Computed values

- initially bare Si(100), with buckled dimers (p(2×2)), after adsorbing 1.7 S per nm², reaction 1/2 S2(g) → S(surface), 1.18 nm² cell: rev-vdW-DF2//r2SCAN+rVV10 (remark: r2SCAN+rVV10 missed its lab check on metals) mean reaction energy (from zero up to this coverage) -2.34 eV, mean reaction energy (from 0.8 per nm² up to this coverage) -2.34 eV
- a-InGaO (In:Ga = 2:1), O atom (bonded to 1 In and 2 Ga; 2.70 Å from the defect) at interstitial H (charge -1; as H on metal; nearest metals Ga at 1.5 Å, In at 2.5 Å, Ga at 2.6 Å, Ga at 3.1 Å and In at 3.4 Å): r²SCAN (remark: such values missed their lab check; a learned potential made the glass; usually not the lowest form at this charge; includes a lasting rearrangement of the glass) quadrupole coupling C_Q of ¹⁷O 6.24 MHz, field-gradient asymmetry η 0.12
- 4H-SiC (P6₃mc, no. 186), (B_C–Ge_Si) defect complex, 4H polytype, charge 0, spin 1/2, on the hexagonal site of Si and the quasi-cubic site of C, about C1 symmetry, nucleus: Si with 3 C at 1.87 to 1.90 Å and 1 B at 1.98 Å, 1.98 Å from the atom with the most spin: r2SCAN on HSE06 geometries net spin on the atom (in its Voronoi cell) 0.075 electrons
- monoclinic HfO₂ (P2₁/c, no. 14), (S_O–Sc_Hf) defect complex, q = 0, S = 1/2, 3-fold coordinated O site with a mean Hf–O distance of 2.08 Å, approximate C1 symmetry: DD-PBE0 on HSE06 geometries (remark: this charge is never the stable one) net spin on all the Hf atoms 0.02 electrons, net spin on all the O atoms 0.43 electrons, net spin on all the S atoms 0.54 electrons, net spin on all the Sc atoms 0.02 electrons